Calculated properties

amorphous In-Zn-O with In:Zn = 1:2, Zn atom (neighbours O at 1.90, 1.91 and 1.96 Å; H at 1.71 Å; nearest metal Zn at 2.88 Å; 1.71 Å from the defect) at an O vacancy holding one H (charge -1; as H on metal; the missing O was bonded to 3 In and 2 Zn; nearest metals In at 1.8 Å, Zn at 2.1 Å, In at 2.3 Å, In at 2.8 Å and Zn at 2.9 Å) by LAK on r2SCAN geometries (remark: such values missed their lab check; a learned potential made the glass; it may ionize in a larger cell; metals trap two of the electrons, and in HSE06 such forms are almost never as stable as charge +1) → C_Q(⁶⁷Zn) 14.5 MHz, ηQ 0.56
Al2SiO5 (amorphous), reaction Al-O + HBr → Al-Br + H-O of one molecule with one Al-O bond, one site selected for a low-lying transition state and product, d(Al–O) = 1.92 Å, ∠Al–O–Al = 124° and 127° involving this bond, attacked Al with 5 O neighbors, leaving O with 3 Al by PBE0-D3(BJ) on r2SCAN+rVV10 geometries (remark: the same calculation in r2SCAN+rVV10 missed its lab check on reaction energies; a learned potential made the glass; other bonds change too; the search is unsure in glasses with a metal) → overall reaction energy from the free gas molecule and guest-free glass to the product (negative if downhill) -1.01 eV
reaction 1/2 [ScBr3]2(g) + 5/2 SiH3CH3(g) → ScSi(s) + 3/2 SiBr2(g) + 5/2 H2(g) + 5/2 CH4(g) by RPBE//rev-vdW-DF2 (remark: this method missed its lab check, putting depositions too far uphill) → reaction energy from total electronic energies 2.57 eV, thermodynamic driving force as ΔG of reaction at 200 °C, each gas at 1 bar 0.63 eV, thermodynamic driving force as ΔG of reaction at 300 °C, each gas at 1 bar 0.24 eV, thermodynamic driving force as ΔG of reaction at 400 °C, each gas at 1 bar -0.15 eV
H interstitial near the interfaces of a HfO2/SiO2/Si(110) gate stack, 1.2 Å into the Si from interface 1, the upper (110) face of Si against SiO2, bonded to 1 O at charge +1, bonded to 1 Si at charge -1, Fermi level at the VBM of Si, against H2 molecules by HSE06 (remark: one site in one model; not checked against measurements) → formation energy (q = 0) 1.08 eV
volume diffusion of chlorine in tungsten by r2SCAN (remark: this method missed its lab check) → Arrhenius activation energy for diffusion, including any point-defect formation term 3.98 eV
gaseous TiMe2, name: dimethyltitanium by binary-encounter-Bethe (BEB) theory on G0W0 levels//ωB97X-D3(BJ) (remark: not checked against measurements) → 8 eV total electron ionisation (EI) cross-section 0.136 Å², 10 eV total electron ionisation (EI) cross-section 0.676 Å², 12 eV total electron ionisation (EI) cross-section 1.55 Å², 15 eV total electron ionisation (EI) cross-section 3.18 Å², 20 eV total electron ionisation (EI) cross-section 5.90 Å², 30 eV total electron ionisation (EI) cross-section 9.32 Å²
amorphous In-Ga oxide (In:Ga = 1:2), O atom (bonded to 1 In and 2 Ga at 1.82 to 2.12 Å), defect-free, quenched sample 3 by LAK on r2SCAN geometries (remark: such values missed their lab check; a learned potential made the glass) → NQCC C_Q for ¹⁷O 3.76 MHz
non-crystalline In–Ga–Zn oxide with [In]:[Ga]:[Zn] = 3:1:2, O atom (of a hydroxyl; neighbours Zn at 1.92 Å (which has 4 O), In at 2.18 Å (7 O), In at 2.57 Å (6 O); H at 0.993 Å; 0.99 Å from the defect) at an O vacancy holding two H (charge +2; as one H on metal and a hydroxyl; the missing O was bonded to 1 In and 2 Zn; nearest metals Zn at 1.9 Å, Zn at 2.0 Å, In at 2.1 Å, In at 3.3 Å and Ga at 3.4 Å) by r2SCAN (remark: not checked against measurements; a learned potential made the glass; without the cell's charged background, about 0.2 eV higher per unit of positive charge; with the core hole its sign may differ) → O 1s binding energy shift in the initial-state approximation, relative to the O mean in the pristine film 0.63 eV, ΔEB(O 1s, initial state) with respect to the same site in the defect-free cell 1.02 eV
fourth transition state in the aqueous cleavage of the Si-N bond of Si(OSiH3)(NH2)2-NHSiH3 (a cluster model of silicon oxynitride) by two HF, 3 further explicit waters, etchant at 1 mol/L, its parts already together, associative path; at this point: 2 H transfers by B3LYP-D4/C-PCM → Si-N bond distance (bond to the leaving group) 1.783 angstrom, imaginary frequency magnitude 574 cm-1
α-quartz SiO2 in P3221, Ga on Si's site next to Ga on Si's site, in its lowest form at each charge by r2SCAN (remark: not checked against measurements) → relaxation volume in charge state -1 with the Fermi level at the valence band maximum 17.4 Å^3, relaxation volume (charge state -1, electron reservoir at the CBM) 2.5 Å^3
anatase (titanium dioxide), scandium substituting for titanium, M_tot = 1 μ_B at q = 0, M_tot = 0 μ_B at q = -1 by DD-r2SCAN (remark: the same atoms are lower as another defect; such values missed their lab check) → vertical emission energy for radiative electron capture at charge state 0 1.48 eV
clean hexagonal La2O3(0001) slab, ordered monolayer of the sulfonic acid C18H38O3S (R-SO3H → RSO3* + H*, R = octadecyl, H* on a surface anion), 4.99 molecules/nm², 2 per cell by BEEF-vdW on rev-vdW-DF2 geometries (remark: this kind of calculation missed its lab check; such changes were mostly too negative; includes a rearrangement of the surface) → ΔΦ (vacuum level shift, no band bending) 0.03 eV
perovskite CaTiO3 with 3 Nd for Ca and 3 Al for Ti in 8 formula units, one quasi-random cell, stress-free, space group P1 by HSE06 on r2SCAN+rVV10 geometries (remark: not checked against measurements; 4f levels left out) → computed VBM–CBM gap 3.74 eV
AbC/BcA-stacked PtSSe over HfS2 (S, Pt and Se planes from the bottom up), stacking listed bottom to top, anions in uppercase, layers strained to a common in-plane lattice constant by r2SCAN+rVV10 (remark: not checked against measurements) → E_VBM − E_vac (top-side vacuum, k at 0.25 of Γ→K) -5.712 eV, VBM weight on layer 1 from the bottom 18 %, VBM weight on layer 2 from the bottom 82 %, E_CBM(M) − E_vac (top side) -4.436 eV, proportion of the conduction-band-edge state localised in layer 1 from the bottom 99 %, proportion of the conduction-band-edge state localised in layer 2 from the bottom 1 %
transition state of the gas-phase oxidative addition Ru(acac)2(CO) + HI → RuH(acac)2I(CO), singlet path, step 2 of 2; acac: acetylacetonate by ωB97X-D3(BJ) → imaginary frequency magnitude 258 cm-1, additional inter-reactant C–H bond distance 1.41 angstrom, C-H Mayer bond order (extra bond between the reactants) 0.33, Hirshfeld charge of the first reactant fragment 0.25 e
substrate-free film of 4 cation layers cut parallel to (110) from crystalline GeO2 of the α-PbO2 structure type (Pbcn), indices for (a, b, c) = (4.3, 5.3, 4.8) Å, 3 H2O(ads) per 33 Å² on each side by LDA on r2SCAN+rVV10 geometries (remark: not checked against measurements; some molecules are loosely bound and turn easily; sensitive to the arrangement of H) → magnitude of the vacuum-level offset between the two faces 0.01 eV
β-Si3N4 (0001) surface without adsorbates, Cl atom (bonded to Si of the surface) of the adsorbed product of the step SiCl3* → SiCl2* + Cl* (earlier: Si2Cl6 dissociates at its bond to SiCl3; SiCl3 = trichlorosilyl), adsorbate coverage of 0.67 per nm² by PBEsol ΔSCF on r2SCAN+rVV10 geometries (remark: its lab check passed, but had no case like this; the surface is metastable, as it has a lower form; the product may have lower forms) → Cl 2p3/2 core-level binding energy (CLBE, from the surface's pre-adsorption vacuum level, aligned to one measured peak) 204.41 eV
hydroxylated m-HfO2(-111), OH_t = 2.3 nm⁻² and OH_br = 2.3 nm⁻² (t = terminal, br = bridging), reaction CoCp(CO)2 → Co(C5H5)(CO)* + CO (neutral ligand's displacement), 1.31 nm² surface cell by rev-vdW-DF2//r2SCAN+rVV10 (remark: not checked against measurements; a spin crossing wasn't calculated; its electronic state is in doubt; the barrier may be largely the molecule's release from another site) → activation barrier relative to the adsorbed state 1.52 eV, ΔETS with reactants at infinite separation as reference 0.75 eV, reverse barrier from the adsorbed products 0.39 eV
the aqueous oxidation of the Si-Ge bond of Si(OH)3-GeH3 (a cluster model of SiGe) by H2SO5, 3 further explicit waters, etchant at 1 mol/L, its parts already together, multistep oxidation by ωB97M-V/C-PCM//B3LYP-D4 (remark: this method missed its lab check; ωB97M-V's barriers for Ge and SiGe are far above those from measured etch rates) → ΔG‡(25 °C, largest rise from reactants or any earlier minimum) 97.8 kJ/mol, log10 of the Eyring rate constant per bond (s⁻¹) at 25 °C and 1 M preassociated etchant -4.3
amorphous InGaZnO4 quenched at 270 K/ps, O atom (neighbours Zn at 1.93 Å (which has 3 O), Zn at 2.02 Å (4 O), In at 2.10 Å (5 O), In at 2.25 Å (6 O); 2.25 Å from the defect) at an O vacancy (charge +2; the missing O was bonded to 1 In and 3 Zn; nearest metals Zn at 1.9 Å, Zn at 2.1 Å, In at 2.6 Å, Zn at 2.9 Å and Ga at 3.3 Å) by LAK with a full core hole on r2SCAN geometries (remark: such values missed their lab check; a learned potential made the glass; includes a lasting rearrangement of the glass) → defect-induced shift of the same atom's O K-edge onset 0.30 eV, shift in the center of gravity of the O K-edge absorption relative to the same atom without the defect 0.33 eV
(100) surface of Si0.5Ge0.5 in the 2×1 reconstruction with one H at each end of every dimer, etch step (*Si)SiH3 → *SiH + SiH2(g) (SiH2 leaving; once the site has reacted with 2 H2), Si site (starting bonds H 1.48, H 1.49, H 1.49, Si 2.35 Å) whose 1.48 Å and 2.35 Å bonds are both broken, cell area 1.22 nm² by r2SCAN+rVV10 (remark: may include the relief of strain in an etched pit; one random arrangement of the alloy) → length of the newly formed Si–H bond in the product 1.48 angstrom
W2C in P-31m, Mn migration by the interstitial mechanism by optB86b-vdW on r2SCAN geometries (remark: not checked against measurements; a lower path may be missing) → in-plane migration barrier, (001) plane 1.04 eV, upper bound on the 3D migration barrier 1.19 eV, dissolution energy of Mn at the rate-limiting saddle point (reference: bulk manganese) 4.65 eV
nitrogen diffusion along the CSL heterointerface of Cu(111) and Ta-terminated TaN(0001) in the WC structure, 4:3 heterointerface supercell, azimuthal angle 30°, misfit strain of -0.6% and -0.6% accommodated in TaN by PBEsol (remark: the same calculation in r2SCAN missed its lab check; an idealized interface) → migration activation energy Em of the N interstitial along [-101] 0.78 eV, migration activation energy Em of the N interstitial along [1-21] 0.78 eV
SiHCl3(ad) → SiCl3(ad) + H(ad) on RuSi(110) (CsCl prototype, Ru/Si-terminated) with TMM precoverage 2.1 nm⁻², 0.97 nm² cell, tmm: trimethylenemethane by harmonic transition-state theory on optB88-vdW//rev-vdW-DF2 (remark: the same calculation in rev-vdW-DF2 missed its lab check on clean surfaces' barriers; a lower path may have been missed; any barrier to entering the layer is left out; may be too fast, as any rise to the separated fragments isn't counted) → log10 of the unblocked reaction probability per gas-surface encounter at 300 °C (no blocking by the layer) -0.4
bare Ir(111), band of the C-C stretch of CH bonded to two C and Co (mixed with the bend of CH bonded to two C and Co; the higher in wavenumber of 2 such; 2 modes per cell) at the reacting site after the step CoCp(CO)2 → Co(C5H5)(CO)* + CO*, 1.0 nm² cell by r2SCAN+rVV10 (remark: not checked against measurements; the product may have lower forms) → infrared band strength per cell for out-of-plane polarisation 0.3 km/mol
V_O with added N near the a-SiO2/a-InGaZnO4 interface (model 2), 0.5 Å from interface 2 on the amorphous SiO2 side by HISS (remark: one site in one model; includes a wider rearrangement of the stack; the same calculation in HSE06 missed its lab check) → (+3/+2) charge transition level above the a-InGaZnO4 VBM 1.64 eV
dissociation of adsorbed Al(CH2CHCH2)(CH3) into adsorbed Al(CH2CHCH2) and CH3 on the Al-terminated NiAl(100) surface by harmonic transition-state theory on rev-vdW-DF2 (remark: this method missed its lab check on barriers) → log10 of the forward rate constant in s⁻¹ at 200 °C 8.1, log10 of the forward rate constant in s⁻¹ at 300 °C 8.8, log10 of the forward rate constant in s⁻¹ at 400 °C 9.3, log10 kb (s⁻¹ per site, unit coverages) at 300 °C 5.1
gas-phase formation of In(CH3)2Cl and Sn(CH3)Cl3 from In(CH3)3 and SnCl4 via ligand exchange by CCSD(T)//ωB97X-D3(BJ) (remark: not checked against measurements) → enthalpy change from reactants to products at 298 K -94.8 kJ/mol
vacancy-compensated Sr-doped Pca2₁ ZrO2, Sr on 6.25% of cation sites and vacancies on 3.12% of O sites, (111) film with εxx = εyy = -2% in the film plane, one Zr30Sr2O62 SQS supercell, homogeneous reversal via space group Pbcm, O atoms traversing the cation planes by r2SCAN+rVV10 (remark: not checked against measurements) → energy barrier for polarization reversal 106.3 meV per formula unit, relative energy of the reversed state (initial state = 0, dopants not redistributed) 0.7 meV per formula unit, Ps = ΔP/2 along the c axis 62.4 μC/cm², spontaneous polarization Ps perpendicular to the film plane 37.2 μC/cm²
reaction Si3H8* → SiH3SiH2SiH2* + H* on Si-terminated PtSi(011) (axes b < a < c) precovered with 3.8 CH3 per nm², surface cell area 1.58 nm² by rev-vdW-DF2 (remark: this method missed its lab check on clean surfaces' barriers; any barrier to entering the layer is left out) → apparent activation energy relative to the gas-phase reactant -0.14 eV
wurtzite ZnO in P63mc, Ag on Zn's site next to Mg on Zn's site, charge 0, spin 1/2, about C1 symmetry, nucleus: Mg with 4 O at 1.92 to 1.96 Å, part of the defect, 3.37 Å from the atom with the most spin by PBEsol on HSE06 geometries (remark: the isotropic part lacks core polarization) → isotropic hyperfine constant a(²⁵Mg) 0.35 MHz, b(²⁵Mg) = (A∥ − a)/2 -0.11 MHz
Hf2Si2O5N2 (amorphous), reaction Si-O + HCl → Si-Cl + H-O of one molecule with one Si-O bond, for cleavage of one typical Si–O bond of length 1.62 Å, Si center bound to 4 O, departing O bound to 1 Si and 2 Hf, angles at O of 125° and 126° to the bond by PBE0-D3(BJ) on r2SCAN+rVV10 geometries (remark: the same calculation in r2SCAN+rVV10 missed its lab check on reaction energies; a learned potential made the glass; other bonds change too; the search is unsure in glasses with a metal; the molecule falls apart with no barrier; the attacked bond doesn't fully break) → overall reaction energy from the free gas molecule and guest-free glass to the product (negative if downhill) 2.39 eV